DFT results

YHf5In8 (P4/mbm), far pair; GGA-PBEsol (remark: doubtful: the result may have an error that comes from the set-up or the analysis); energy change ΔE on forming the pair from isolated defects 0.007 eV
PtPd2Ge4 (platinum palladium germanide) (R-3m, no. 166), (10-11) surface, 13.5 Å film; r²SCAN; workfunction 4.74 eV
intermetallic Ti6PdAu (Pm-3, no. 200); HSEsol; electronic density of states near the Fermi level (within about 0.4 eV) 0.803 states/eV per atom
(001) intermetallic Ta2WMo8 surface (C2/m, no. 12), 13.6 Å film; EAM (force field); surface energy 2.64 J m-2
paramontroseite O2V, Zr incorporated on the vanadium sublattice (Zr_V), 1 in 8; optPBE-vdW (remark: doubtful: the cells may differ in a second way, such as a distortion that only some of them made, so their differences needn't come from the stated change); electronic density of states near the Fermi level (within about 0.4 eV) 0.501 states/eV per atom; highest spin magnetic moment among all atomic sites 1.221 μ_B
SrPb2O2Cl2 (C2/m); rVV10; theoretical largest eigenvalue gap in the neighborhood of the Fermi level 2.220 eV; theoretical gap between the highest occupied and lowest unoccupied levels 2.220 eV
(110) intermetallic ZrAuZn2 surface (F-43m, no. 216), 11.4 Å film; HSE06; workfunction 4.26 eV
(001) intermetallic YZr5In6 surface (Immm, no. 71), 13.4 Å film; optPBE-vdW; electronic density of states near the Fermi level (within about 0.2 eV) 0.920 states/eV per atom
(311) intermetallic Pd3In surface (Pm-3m, no. 221), 7.2 Å film; v2-sregTM; workfunction 4.60 eV
IO2PbSb (P2_1/m, no. 11); MS0; hole effective mass (harmonic mean over directions) 1.086 m_0
Bi2O6Se (Ccce, no. 68); GGA-PBEsol; volume 13.8 Å³/atom
(001) intermetallic ZrNb2Mo2 surface (Cmcm, no. 63), 7.0 Å film; HSE06; workfunction 4.71 eV
TaWSi4 (tantalum tungsten silicide) (P4/mmm, no. 123), (110) surface, 4.6 Å film; MS0; workfunction 4.45 eV
AsO3Sb (P2_1/c, no. 14), nanosheet, 3 layers; rVV10; E_vac − E_VBM 5.90 eV
ordered LaPd2In0.5Al1.5 (C222, no. 21), Cd incorporated on the Al sublattice (Cd_Al) (5-fold site), 1 in 9; GGA-PBEsol; ΔE_sub 0.97 eV
(11-20) intermetallic BaAuZnIn surface (R3m, no. 160), 6.8 Å film; r²SCAN (remark: doubtful); electronic density of states near the Fermi level (within about 0.2 eV) 0.684 states/eV per atom
rock salt InSe, Gd incorporated on the In sublattice (Gd_In), 1 in 16; SevenNet-l3i5 (machine-learned potential); ΔE_sub -3.12 eV
ScAlCl6 (scandium aluminum chloride) (R3, no. 146), nanosheet, 1 layer; r²SCAN; theoretical band gap 4.38 eV
intermetallic CaNbSn (I4/mmm, no. 139); HISS; theoretical band gap 0.00 eV
intermetallic YbTl3, (111) slab, about 8 Å thick, with In for the outermost Tl; GGA-PBEsol (remark: doubtful); electronic density of states near the Fermi level (within about 0.2 eV) 0.680 states/eV per atom
intermetallic CaAuZn2, (010) slab, about 10 Å thick (on the ordered crystal's own axes), with Mg for the outermost Ca; GGA-PBEsol; workfunction 3.79 eV
(010) orthorhombic BCr2 surface, 7.3 Å film; r²SCAN; average nearest-neighbor distance 2.080 angstrom; film thickness measured between the outermost atomic centers 6.300 angstrom; minimum atomic pair distance r_min 1.941 angstrom
TiSnS3Se (Pm); HISS (remark: doubtful: the step to a band edge, which was taken from another method's bands, may not hold here); theoretical minimum direct band gap 1.537 eV
intermetallic Au2CuSn3 (Cmcm, no. 63), Pt incorporated on the Au sublattice (Pt_Au), 12.5% Pt; r2SCAN+SOC; electronic density of states near the Fermi level (within about 0.4 eV) 0.352 states/eV per atom